1. SnCsICl2 in No. 123: WC (remark: doubtful: it includes the strain energy of another functional's geometry) alloy formation enthalpy from the Pm-3m parent compounds CsSnI3 and CsSnCl3 15.40 meV atom⁻¹